r2SCAN+rVV10 on rescaled rev-vdW-DF2 geometries run on interstitial O in the W(110) subsurface, 3 O* per cell, areal density 5.3 nm⁻², weakest-binding one moved to its minimum-energy site 2.15–4.3 Å under the surface, other O* staying adsorbed (remark: the same calculation in rev-vdW-DF2 missed its lab check on pure metals; not fully relaxed) finished: energy difference ΔE with respect to O at the surface adsorption site = 4.97 eV